Computed values

Crystal	Symmetry	System	Method	Result
orthorhombic ZnSiN<sub>2</sub>	-	-	r²SCAN	largest N–ligand distance in the first coordination shell 1.751 Å
orthorhombic GaAl<sub>3</sub>N<sub>3</sub>P	Amm2, orthorhombic	-	r²SCAN	largest N–ligand distance in the first coordination shell 2.027 Å
monoclinic LaLu<sub>3</sub>N<sub>2</sub>Se<sub>2</sub>F<sub>2</sub>	Cm, monoclinic	-1% isotropic strain within the (010) plane	r²SCAN	largest N–ligand distance in the first coordination shell 2.343 Å; out-of-plane strain normal to (010) 0.565 %
GaAl2N3	Imm2	-1% biaxial strain in the (001) plane	r²SCAN	largest N–ligand distance in the first coordination shell 1.955 Å; out-of-plane strain normal to (001) 1.045 %
monoclinic N	C2/c, monoclinic	ε_[001] = -2%, uniaxial	rev-vdW-DF2	largest N–ligand distance in the first coordination shell 1.108 Å; ⟨ε<sub>⊥</sub>⟩ 0.808 %
monoclinic Y<sub>2</sub>C<sub>3</sub>N<sub>6</sub>	C2/m, monoclinic	-2.4% isotropic strain within the (001) plane	r²SCAN	largest N–ligand distance in the first coordination shell 1.240 Å; out-of-plane strain normal to (001) 0.888 %
triclinic TaN<sub>2</sub>F<sub>4</sub>	P-1, triclinic	-	rVV10	largest N–ligand distance in the first coordination shell 1.105 Å
orthorhombic B<sub>2</sub>NP	Pmn2<sub>1</sub>, orthorhombic	at 9 GPa	r²SCAN	largest N–ligand distance in the first coordination shell 1.697 Å; volumetric strain -3.630 %
NiC2N2SeS	Cm	-1.5% uniaxial strain along [010]	r²SCAN+rVV10	largest N–ligand distance in the first coordination shell 1.166 Å; ⟨ε<sub>⊥</sub>⟩ 0.364 %
orthorhombic GaAlN<sub>2</sub>	Pmmn, orthorhombic	-2% isotropic strain within the (100) plane	r²SCAN	largest N–ligand distance in the first coordination shell 2.102 Å; out-of-plane strain normal to (100) 0.781 %
Sc2ZrN3	Immm	-	r²SCAN	largest N–ligand distance in the first coordination shell 2.273 Å
ScAlN2	Pmmn	-	r²SCAN	largest N–ligand distance in the first coordination shell 2.241 Å